Calculated properties

r2SCAN ΔSCF on r2SCAN+rVV10 geometries predicts that an O atom (bonded to H and C; donating an H bond to O) of intact adsorbed acetic acid on amino-functionalized (001) facet of monoclinic-phase HfO₂, carrying 3.8 NH₂ bridges and 3.8 OH bridges per nm² (coverage 0.95 × 10¹⁴ cm⁻²) (remark: not checked against measurements; the surface is metastable, as it has a lower form; at best metastable, as a reacted form is lower; a bond of the surface opens) has a core-level O 1s binding-energy shift (relative to O bonded to H and C in gaseous AcOH) of -2.82 eV, an initial-state part of the O 1s shift (relative to O bonded to H and C in gaseous AcOH) of -1.26 eV and a final-state (screening) part of the O 1s shift (relative to O bonded to H and C in gaseous AcOH) of -1.56 eV.
r²SCAN gives RuAl(110) substrate with the CsCl-type structure and a thin melt-quenched Al₂O₃ coating (overlayer of 50 atoms/nm², configurational average (n = 2), 101 Å² surface supercell) (remark: a learned potential made the layer) a mean Al-Al bond length between added atoms and the substrate of 2.84 Å, a mean Al-O bond length between added atoms and the substrate of 1.90 Å, a mean Ru-Al bond length between added atoms and the substrate of 2.69 Å and a mean Ru-O bond length between added atoms and the substrate of 2.28 Å.